{"compound": "low-density a-InGaZnO₄ (ρ = 5.24 g/cm³)", "system": "In atom (bonded to 4 O; to 5 O without the defect; 3.88 Å from the defect) at an O vacancy (charge +2; the missing O was bonded to 1 In and 2 Ga; nearest metals Ga at 1.9 Å, Ga at 2.0 Å, In at 2.6 Å, In at 3.0 Å and Zn at 3.5 Å)", "method": "r2SCAN", "remark": "such values missed their lab check, which had only other elements; a learned potential made the glass", "quadrupole coupling C_Q of ¹¹⁵In [MHz]": -375, "field-gradient asymmetry η": 0.87}
{"compound": "gaseous Mo(OMe)3", "system": "name: trimethoxomolybdenum", "method": "PBE0-D3(BJ)//ωB97X-D3(BJ)", "remark": "not checked against measurements", "vertical ionization energy [eV]": 7.67, "vertical electron affinity [eV]": 0.19, "adiabatic electron affinity [eV]": 0.28, "anion vertical detachment energy [eV]": 0.36}
{"compound": "InMe3 adsorbed on Ge(100)-(2×1), with one Cl on each dimer atom", "system": "coverage 0.78 per nm², intact", "method": "RPBE-D3//r2SCAN+rVV10", "remark": "not checked against measurements; at best metastable, as a reacted form is lower in r2SCAN+rVV10", "adsorption energy (negative if bound) [eV]": -0.33}
{"compound": "amorphous 1:3:6 indium-gallium-zinc oxide", "system": "O atom (bonded to 2 Ga and 1 Zn at 1.84 to 2.12 Å), defect-free, quenched sample 2", "method": "HSE06 on r2SCAN geometries", "remark": "such values missed their lab check; a learned potential made the glass", "quadrupole coupling C_Q of ¹⁷O [MHz]": -4.75}
{"compound": "Σ51 (117)[1-10] symmetric tilt grain boundary in rock-salt MgO", "method": "HSE06", "remark": "from thin grains and few k-points, so it can be tenths of an eV off; the two grains' band edges are offset, which narrows the gap", "calculated band gap [eV]": 4.89, "highest occupied level relative to the bulk valence band maximum [eV]": 0.06, "lowest empty level relative to the bulk conduction band minimum [eV]": -1.56}
{"compound": "elemental silicon", "space_group": "Fd3̄m", "system": "ordered B-for-Si substitution (1 per 16 Si sites), neutral Si15B cell of symmetry F-43m, in shear on (111) along [11-2], other stresses relaxed", "method": "r2SCAN", "volume change (at 1.4% shear strain) [%]": 0.0, "volume change (at 3.5% shear strain) [%]": 0.0, "volume change (at 7% shear strain) [%]": -0.1, "volume change (at 10.5% shear strain) [%]": -0.3, "volume change (at 14% shear strain) [%]": -0.5, "volume change (at 17.5% shear strain) [%]": -0.8}
{"compound": "gas-phase dissociative ionization e⁻ + NiCl2(NHMe2) → NiCl(NHMe2)⁺ + Cl + 2 e⁻", "method": "PBE0-D3(BJ)//ωB97X-D3(BJ)", "remark": "not checked against measurements", "thermochemical threshold energy at 0 K [eV]": 10.91}
{"compound": "α-gallium sesquioxide", "space_group": "R3̄c", "system": "Fᵢ, in the growth that favours it most, with chemical potentials relative to the elements of -2.7 eV for F", "method": "r2SCAN with HSE06 band edges", "remark": "a lower state may be missing; not checked against measurements", "formation energy with Fermi level at valence band top (charge +3) [eV]": 0.02, "formation energy with Fermi level at valence band top (charge +1) [eV]": 1.82, "formation energy with Fermi level at valence band top (charge -1) [eV]": 6.53, "formation energy with Fermi level in mid gap [eV]": 4.14}
{"compound": "amorphous In-Zn-O with In:Zn = 1:1", "system": "O atom (neighbours In at 2.12 Å (which has 6 O), In at 2.13 Å (6 O), In at 2.15 Å (6 O), In at 2.57 Å (5 O)), defect-free, quenched sample 2", "method": "LAK ΔSCF on r2SCAN geometries", "remark": "not checked against measurements; a learned potential made the glass", "core-level O 1s binding-energy shift (relative to its element's mean in the defect-free film) [eV]": -0.39}
{"compound": "Hf(NMe2)4 adsorbed on bare hexagonal La2O3(0001)", "system": "coverage 0.83 per nm², intact", "method": "r2SCAN+rVV10", "shortest bond from adsorbate N to surface La [Å]": 2.75, "shortest bond from adsorbate Hf to surface O [Å]": 2.11, "largest change in Hf-N bond length on adsorption [Å]": 0.102, "largest change in C-N bond length on adsorption [Å]": 0.019, "largest change in C-H bond length on adsorption [Å]": 0.011}
{"compound": "iridium", "space_group": "Fm3̄m", "system": "free-standing (111) nanofilm (thickness 1.11 nm), 5 atomic layers, with 7.8 Cl atoms/nm² adsorbed in an ordered layer on the top face", "method": "RPBE on rescaled r2SCAN geometries", "remark": "this method missed its lab check on elements' work functions", "work function (mean of the top and bottom faces) [eV]": 5.56}
{"compound": "isolated Ru adatom on Cu(111) under 3% biaxial tensile strain", "method": "transition-state theory on RPBE with r2SCAN+rVV10's prefactor", "remark": "not checked against measurements; only a scale, as the barrier is under 3 kT", "rate per path of hopping in the easiest direction (25 °C) [s⁻¹]": 1e+12, "rate per path of hopping in the easiest direction (100 °C) [s⁻¹]": 1.2e+12, "rate per path of hopping in the easiest direction (250 °C) [s⁻¹]": 1.3e+12, "rate per path of hopping in the easiest direction (400 °C) [s⁻¹]": 1.4e+12}
{"compound": "La/Ta co-substituted Pca2₁ HfO₂ (La on 6.25% of cation sites, Ta on 6.25% of cation sites)", "system": "stress-free, one quasi-random Hf28La2Ta2O64 cell, single domain, axis 1 the long one and 3 along the polarization as counted from fluorite", "method": "PBEsol", "remark": "not checked against measurements", "elastic constant C44 [GPa]": 86, "elastic constant C55 [GPa]": 83, "elastic constant C66 [GPa]": 122}
{"compound": "isolated neutral B–V atom pair", "system": "lowest electronic state found, relative to the separate atoms", "method": "scalar-relativistic ωB97M-V", "remark": "not checked against measurements", "interaction energy (1.4 Å apart) [eV]": 0.578, "interaction energy (1.5 Å apart) [eV]": -0.421, "interaction energy (1.6 Å apart) [eV]": -0.922}
{"compound": "rhodium aluminide", "space_group": "Pm3̄m", "system": "Nᵢ, most stable site, N taken from NH3 with release of H2", "method": "RPBE on rescaled r2SCAN geometries", "remark": "not checked against measurements", "solution energy (without zero-point energy) [eV]": 3.88, "solution energy (with zero-point energy from r2SCAN) [eV]": 3.47}
{"compound": "cyclo[CH₂CH₂CH₂CHCH]/PtSi(011), Si-terminated (axes b < a < c)", "method": "r2SCAN+rVV10//rev-vdW-DF2", "remark": "the same calculation in rev-vdW-DF2 missed its lab check", "adsorption energy (negative if bound) [eV]": -2.18, "formation energy (against CH4(g) and H2(g)) [eV]": 3.25}
{"compound": "gas-phase dissociative ionization e⁻ + SnH(OMe) → SnH⁺ + OCH3 + 2 e⁻", "method": "CCSD(T)//ωB97X-D3(BJ)", "remark": "not checked against measurements", "thermochemical threshold energy at 0 K [eV]": 10.64}
{"compound": "gas-phase dissociative electron attachment e⁻ + HfCl(NMe2)3 → HfCl(NMe2)2⁻ + NMe2", "method": "r2SCAN-D4//ωB97X-D3(BJ)", "remark": "not checked against measurements", "thermochemical threshold energy at 0 K [eV]": 3.65}
{"compound": "amorphous In₂O₃ (a-In₂O₃)", "system": "O atom (bonded to 4 In; 2.99 Å from the defect) at an O vacancy (charge +2; the missing O was bonded to 3 In; nearest metals In at 2.5 Å, In at 2.9 Å, In at 3.2 Å, In at 3.6 Å and In at 3.8 Å)", "method": "HSE06 on r2SCAN geometries", "remark": "such values missed their lab check; a learned potential made the glass; includes a lasting rearrangement of the glass", "quadrupole coupling C_Q of ¹⁷O [MHz]": -1.74}
{"compound": "pristine Ru(0001)", "system": "N atom (in C4H10NSi; bonded to 2 C and Si, and to Ru of the surface) of reacted SiH3(NEt2) (split into C4H10NSi (on Ru) and 3 × H (on Ru)), coverage 0.99 per nm²", "method": "r2SCAN ΔSCF on r2SCAN+rVV10 geometries", "remark": "its lab check passed, but had no case like this; other products may be lower", "core-level N 1s binding energy (from the Fermi level, calibrated to one measured line) [eV]": 398.50}
{"compound": "a-SiO₂ (4.1 OH/nm²)", "system": "Si atom (in H2ISi; bonded to 2 H and I, and to O of the surface) of the adsorbed product of the step O-H* + SiH2I2 → O-SiH2I* + HI, coverage 0.69 per nm²", "method": "r2SCAN on r2SCAN+rVV10 geometries", "remark": "one small patch, and a learned potential made the glass; the surface is metastable, as it has a lower form; the product may have lower forms", "Bader charge of Si (ground state) [e]": 2.69, "Bader charge of Si (with the core hole, counting its charge) [e]": 1.85, "adsorbate's gain of Bader electrons with the core hole (which overstates the charge transfer)": 0.23}
{"compound": "free-standing (0001) film of 4 cation layers cut from layered hexagonal (P63/mmc) GaN", "system": "indexed on a 3.3 × 3.3 × 4.7 Å cell, bare", "method": "LDA on r2SCAN+rVV10 geometries", "remark": "not checked against measurements", "surface energy (mean of both faces) [J/m²]": 0.53, "energy relative to the bulk wurtzite (P63mc) phase [meV per cation]": 643.4, "energy of the crystal that it was cut from relative to the bulk wurtzite (P63mc) phase [meV per cation]": 486.9, "magnitude of the difference between its faces' vacuum levels [eV]": 0.03}
{"compound": "gaseous CH2FI", "system": "name: fluoroiodomethane", "method": "r2SCAN-D4//ωB97X-D3(BJ)", "remark": "this method's mean absolute error is over its lab check's limit", "vertical ionization energy [eV]": 9.71}
{"compound": "C dangling bond (backed by three Si, a C adatom on the hollow site) near the interface of SiO2 on the polar faces of 4H-SiC (model 3)", "system": "0.4 Å into the amorphous SiO2 from interface 1, the Si face, (0001), of 4H-SiC against SiO2", "method": "HISS", "remark": "one site in one model; the same calculation in HSE06 missed its lab check", "effective correlation energy U (charge 0) [eV]": 2.29}